Calculated properties

I loss from TaI5* to give TaI4* and I* on the Al-terminated (110) facet of Al3Ta already carrying 17.2 H adatoms per nm² (1.4 nm² surface supercell) was studied in rev-vdW-DF2 (remark: the surface itself rearranges; the search may have missed a lower arrangement of the layer; may include a further rebuilding of the surface), where its breaking Ta-I bond distance at the TS equals 3.23 Å, its imaginary frequency of the transition state (magnitude, rigid slab) equals 6 cm⁻¹, its Bader charge on the adsorbate in the transition state (net) equals -0.36 e and its ZPE(TS) − ZPE(reactant state) equals 0.00 eV.